Computed values

Within GGA-PBEsol, intermetallic MnFe (space group P4/mmm) (remark: doubtful) is found to have a unit cell dimension a of 2.425 Å, a unit-cell parameter c of 3.429 Å, a ρ_calc of 9.125 g/cc, a nearest-neighbor distance averaged over all atoms of 2.425 Å, a shortest Mn nearest-neighbour distance of 2.425 Å and a longest Mn bond length in the first coordination shell of 2.425 Å.

As measured, unstrained Fe2O3 (R-3c) has a band gap of 2.1 eV (300 K). Within revPBE, iron(III) oxide (Fe2O3) (space group R-3c) (-1% (0001) biaxial strain) is found to have a theoretical band gap of 0.0 eV.

ordered In0.625Ga0.375P (space group C2) was studied in AM05, where its cell volume per atom equals 23 Å^3/atom.

magnesium hafnate (MgHfO3) (space group Cmce) was studied in GGA-PBE (remark: doubtful: it includes the strain energy of another functional's geometry), where its formation energy equals -3.1 eV/atom.

Within revPBE+D3(BJ), a sheet of AgP2BiSe6 (remark: doubtful) is found to have an electron affinity χ of 4.2 eV.

ordered Si0.5Sn0.5 (space group Cm) (-1% (100) biaxial strain) was studied in GGA-PBEsol, where its cell volume per atom equals 26 Å^3/atom.

Experiment gives Si (Fd-3m) a shear modulus of 65.97 GPa (298 K). Experiment gives Si (phase not stated) a Young's modulus of 165 GPa (melt-infiltrated phase in SiC/SiC composite matrix, nanoindentation). R8 silicon (space group R-3) was studied in GFN1-xTB (tight binding), where its G_Hill equals 43.66 GPa, its aggregate Young's modulus Y (VRH) equals 109.0 GPa, its elastic stiffness coefficient c11 equals 139.9 GPa, its elastic stiffness coefficient c12 equals 43.35 GPa, its elastic stiffness coefficient c13 equals 46.28 GPa and its elastic stiffness coefficient c33 equals 103.4 GPa.

La3Ti2N3O4 (space group I-4m2) was studied in GGA-PBEsol, where its unit cell dimension a equals 3.904 Å, its unit-cell parameter c equals 20.53 Å, its ρ_calc equals 6.563 g/cc, its nearest-neighbor distance averaged over all atoms equals 2.132 Å, its shortest N nearest-neighbour distance equals 1.917 Å and its longest N bond length in the first coordination shell equals 1.956 Å.

intermetallic Fe2Pt3Ni3 (space group P4mm) (+1.5% (001) biaxial strain) was studied in GGA-PBEsol, where its unit cell dimension a equals 3.802 Å, its unit-cell parameter c equals 7.031 Å, its ρ_calc equals 14.27 g/cc, its nearest-neighbor distance averaged over all atoms equals 2.516 Å, its shortest Pt nearest-neighbour distance equals 2.544 Å and its longest Pt bond length in the first coordination shell equals 2.749 Å.

Within r²SCAN, Na2Sb4O11 (space group R-3c) (+2% biaxial strain in the (10-10) plane) is found to have a strain along the (10-10) plane normal of -1.688 %.

Within PET-MAD-S 1.6 (machine-learned potential), ordered Sn0.2Si0.8C (space group R3m) is found to have a G_Hill of 148.3 GPa, an aggregate Young's modulus Y (VRH) of 354.5 GPa, an elastic stiffness coefficient c11 of 420.8 GPa, an elastic stiffness coefficient c12 of 95.18 GPa, an elastic stiffness coefficient c13 of 58.07 GPa and an elastic stiffness coefficient c33 of 479.2 GPa.

Experiment gives CrN (orthorhombic, Pnma) an ordered moment of 2.4 μB (for Cr). chromium mononitride (CrN) (space group I4/mmm) was studied in LDA, where its maximum local spin moment equals 2.024 μ_B.

the palladium nickel germanide PdNiGe2 (space group P21/m) (+3% (001) biaxial strain) was studied in GGA-PBEsol, where its unit cell dimension a equals 5.726 Å, its length of lattice vector b equals 3.590 Å, its unit-cell parameter c equals 5.774 Å, its ρ_calc equals 8.684 g/cc, its nearest-neighbor distance averaged over all atoms equals 2.404 Å and its shortest Ni nearest-neighbour distance equals 2.338 Å.

Within GGA-PBEsol, ordered Ga0.25Al0.75As (space group Amm2) (+1.5% [100] uniaxial strain) (remark: doubtful: the k-mesh, or the interpolation on it, may be too coarse) is found to have a one-third of the trace of the high-frequency dielectric tensor of 10.59.

the vanadium molybdenum selenide VMoSe4 (space group P-6m2) (cell parameters taken from TaMoSe4) was studied in LDA, where its density of states N(E) averaged over approximately EF ± 0.2 eV equals 0.278 states/eV per atom, its spin polarization near EF equals -40.13 % and its maximum local spin moment equals 0.884 μ_B.

Within vdW-DF-cx, the bismuth indium oxide BiIn3O6 (space group R3) (+2% [11-20] uniaxial strain) is found to have a theoretical band gap of 1.7 eV.